With PBEsol, we obtain for TaSb4 (C2/c, #15) a min. optical phonon freq. at Γ (imag. as negative) of 49.00 1/cm. With LDA, we obtain for Ni3N (P-6m2, #187) a V/N of 9.1 Å³/atom. Calculations on BiRuLaO6 (P312, #149) with r2SCAN yield a volumetric mass density of 6.848 g cm⁻³, a mean nearest-neighbour (NN) spacing of 2.036 Å, a lattice parameter a of 5.481 Å, a cell parameter along the c axis of 5.079 Å and a mean Ru-site bond distance (CN = 6) of 1.954 Å. Calculations on Al4CuCo3 (P4/mmm, #123) with RPA@r²SCAN yield an E_f of -0.43 eV/atom. With r2SCAN, we obtain for cubic perovskite FeCaO3 (Pm-3m, #221) a min. optical phonon freq. at Γ (imag. as negative) of 127.8 1/cm. With HSE06, we obtain for Nb2Zr3HfN6 (P-6m2, #187) an electronic DOS in a window of about ±0.4 eV centered on the Fermi energy of 0.285 states/eV per atom. Calculations on AlRbSi (P63/mmc, #194) with r2SCAN yield an E_f of -0.08 eV/atom. Calculations on Al3NiCoRu (P4mm, #99) (-2% (110) biaxial strain) with MACE-MPA-0 (machine-learned potential) yield a min. optical phonon freq. at Γ (imag. as negative) of 123.5 1/cm. Calculations on CsRbPdCl4 (Pmmm) with WC yield a min. optical phonon freq. at Γ (imag. as negative) of 55.26 1/cm. Calculations on HfSn3O8 (C222) with PBEsol yield a V/N of 13.8 Å³/atom. With WC, we obtain for Cu5TiSb (P4/mmm, #123) an E_f of 0.18 eV/atom. Calculations on InPd2Au3 (P-6m2, #187) (cell parameters taken from Au3Ag2In) with HSE06 yield an electronic DOS in a window of about ±0.2 eV centered on the Fermi energy of 0.281 states/eV per atom.